DFT-PBEsol gives IrMn3 (space group P63/mmc, No. 194) a density of states within about 0.2 eV of the Fermi level of 1.062 states/eV per atom.
revPBE predicts that the TiSi2-type titanium digermanide(100) surface (d_slab = 6.2 Å) has a density of states within about 0.2 eV of the Fermi level of 0.847 states/eV per atom.
DFT-PBEsol predicts that the RhRu2(001) surface (space group C2/m, No. 12) (d_slab = 18.4 Å) has a density of states within about 0.2 eV of the Fermi level of 1.065 states/eV per atom.
DFT-PBE gives the (0001) surface of C40 NbSi2 (space group P6422) (8.8 Å film) a density of states within about 0.2 eV of the Fermi level of 0.807 states/eV per atom.